Computed values

Formula & Space group & System & Functional & Result & measured \\
\hline
Nb2Pd & P-3m1 & - & r²SCAN & energy of formation 0.06 eV per atom & - \\
Li6GeBr8 & Fm-3m & - & r2SCAN+rVV10 & density 3.79 g/cm³; energy above competing phases 8 meV/atom; cohesive energy 3.20 eV/atom & - \\
CsNbI6 & F-43m & - & r2SCAN+rVV10 & energy of formation -0.82 eV per atom & - \\
CaBr2Cl4 & P2/m & - & HSE06 & calculated band gap 2.48 eV & - \\
GaHgLi2 & F-43m & - & r²SCAN & width of the clear window above the lowest plasmon 0.00 eV; width of the hyperbolic range of photon energy 0.00 eV; chroma C* 50; lightness L* 63; redness a* 50; yellowness b* -7 & - \\
SnBaS2 & P21/c & - & r2SCAN+rVV10 & density 4.62 g/cm³; energy above competing phases -15 meV/atom; cohesive energy 4.49 eV/atom & density 4.6298 g/cm³ (monoclinic, X-ray density) \\
WNbRbO6 & Cc & - & r²SCAN & energy of formation -2.62 eV per atom & - \\
RbH2IBr2 & Cm & gap: HSE06, wavelength: 589, thickness: 500 & an independent-particle absorption spectrum with spin-orbit coupling (PBE, with HSE06's shift) & calculated height of the onset of absorption above the band gap with spin-orbit coupling 0.07 eV; spread of the onset of absorption between polarisations with spin-orbit coupling 0.13 eV; absorption coefficient at 589 nm with spin-orbit coupling 0.00 per μm; limiting solar efficiency of a film 500 nm thick with spin-orbit coupling 0.0 %; refractive index at 589 nm with spin-orbit coupling 1.82; birefringence at 589 nm with spin-orbit coupling 0.294 & - \\
Ca3Al2As4 & C2/c & - & r2SCAN+rVV10 & hole mass in the heaviest direction 0.79 mₑ; holes' distance to the next band at their edge 0.52 eV; electrons' least distance to the next band, among the states near their edge 0.07 eV; holes' least distance to the next band, among the states near their edge 0.44 eV; distance from the electrons' edge to the other spin's 0.00 eV; distance from the holes' edge to the other spin's 0.00 eV & - \\
RuScP & P-62m & - & r²SCAN & density 6.58 g/cm³; energy above competing phases -163 meV/atom; cohesive energy 5.86 eV/atom; states at Fermi level 0.30 per eV per atom & - \\
Al2Pt2NiSr & Cmmm & - & PBE & volume 17.7 Å³ per atom & - \\
AgBa2KO4 & P4/mmm & - & G₀W₀@r2SCAN, before the exciton & calculated band gap by G0W0, before the exciton 3.55 eV & - \\
Al2BeYB & I4mm & - & r²SCAN & net moment 0.00 μB per atom & - \\
LiCu2 & I4/mmm & - & r²SCAN & volume 12.1 Å³ per atom & - \\
Zr2Sc3S4 & P-3m1 & - & anisotropic Eliashberg theory in PBEsol & superconducting temperature by anisotropic Eliashberg theory 3.6 K & - \\
CuLu4Te8 & Pm & - & r2SCAN+rVV10 & volume 28.0 Å³ per atom & - \\
Th2La & P-3m1 & - & linear response in PBEsol & electron-phonon coupling λ 1.02 & - \\
Mo2FeS4 & C2/c & - & r²SCAN & net moment 0.00 μB per atom & - \\
PtAc2BaO5 & P4/mbm & element: Ba & r2SCAN, harmonic & lowest optical phonon at Γ (negative if imaginary) by r2SCAN 55 cm⁻¹; highest phonon at Γ without the LO shift by r2SCAN 673 cm⁻¹; lowest phonon among the waves that double the cell (negative if imaginary) by r2SCAN 23 cm⁻¹; most imaginary phonon (negative, or 0 if there is none) by r2SCAN 0 cm⁻¹; top of the phonon spectrum by r2SCAN 674 cm⁻¹; mean phonon frequency by r2SCAN 242 cm⁻¹ & - \\
LuSiB3O8 & Pna21 & - & r²SCAN & energy of formation -2.96 eV per atom & - \\
PoSe2 & P-3m1 & - & r2SCAN+rVV10 & net moment 0.00 μB per atom & - \\
B1 thorium monoantimonide & - & - & PBEsol & logarithmic mean energy of the phonons that couple 9.6 meV; product of λ and the phonons' mean square energy 39 meV² & - \\
MgPbS2 & R-3m & - & r²SCAN & density 5.55 g/cm³; energy above competing phases 67 meV/atom & - \\
AuRb2 & Fm-3m & - & r²SCAN & calculated band gap 0.00 eV & - \\
Na6HCl3 & P4mm & - & r2SCAN+rVV10 & volume 23.5 Å³ per atom & - \\
Li2TiWO6 & Pc & - & r²SCAN & electronic permittivity 5.11; lowest optical vibration at Γ 100 cm⁻¹; highest vibration at Γ, with the longitudinal shift 953 cm⁻¹; mean frequency of the polar vibrations 210 cm⁻¹ & - \\
lithium thulium oxide & P21/c & - & r²SCAN & electronic permittivity 3.47; lowest optical vibration 74 cm⁻¹; highest vibration at Γ, with the longitudinal shift 706 cm⁻¹; frequency of Li in step with its own copies 378 cm⁻¹ & - \\
CsCl-type CuZr & - & - & r²SCAN & density 7.40 g/cm³; cohesive energy 4.90 eV/atom; states at Fermi level 0.51 per eV per atom & CuZr (amorphous, metallic glass): density 7.33 g/cm³ \\
NaI2O4F3 & C2/m & - & HSE06 & calculated least direct gap 5.10 eV; density 4.02 g/cm³ & - \\
SmBi(AsO4)2 & I-4 & - & r²SCAN & energy of formation -2.02 eV per atom & - \\
LiHf2Rh3 & P-3m1 & wavelength: 633, thickness: 10 & PBEsol & least plasma energy over polarisations 4.15 eV; ratio of the second-greatest to the greatest of the three principal plasma energies 1; reflectance at 633 nm 52 %; plasmonic quality −ε1/ε2 at 633 nm 0.07; lightness L* 73; redness a* 5 & - \\
Mg2Pt5Zn3 & Cmmm & - & r²SCAN & resistivity at 300 K 4.1 μΩ cm & - \\